Simulation summary

We ran PBEsol on HSE06 geometries on Ge_Zr-Fᵢ in monoclinic zirconia (charge 0, spin 1/2, about C1 symmetry, nucleus: Zr with 8 O at 2.05 to 2.38 Å, 2.23 Å from the atom with the most spin) (remark: a lower, rearranged state exists; the isotropic part lacks core polarization) and found that its ⁹¹Zr anisotropic hyperfine coupling constant b (A∥ = a + 2b) is 0.36 MHz.